First-principles data

With r²SCAN, we obtain for Fe4CoNi7 (P-1) a density of states at the Fermi level of 0.61 per eV per atom.
With r²SCAN, we obtain for La5Co2Zn2 (Cmce) a bare intraband plasma frequency ħω_p of 2.19 eV, a lowest plasmon frequency of 11.43 eV, a plasmonic quality factor −ε1/ε2 at 633 nm of 0.28, a solar absorptance at zero transmittance of 37 %, a T_lum (film thickness 10 nm) of 21 % and a width of the hyperbolic region of 0.00 eV.
With r²SCAN, we obtain for AgAuCr2Se4 (P-6m2) a site-averaged Cr spin moment (incl. induced contributions) of 3 μ_B.
With r²SCAN, we obtain for LaBi2O4F (P4/mmm, tetragonal) an electric field gradient (EFG) Vzz at fluorine nuclei of -1.59 ×10²¹ V/m² and a F-site field-gradient asymmetry parameter of 0.00.